Task: estimate the r2SCAN meta-GGA result for SrCaTi$_{2}$O$_{6}$ (P4mm, no. 99).
Answer: mean atomic volume 12 A^3/atom

Q: What does DFT (PBEsol) give for Cd2SSe (Cm)?
A: The electron effective mass is 0.08 m_0.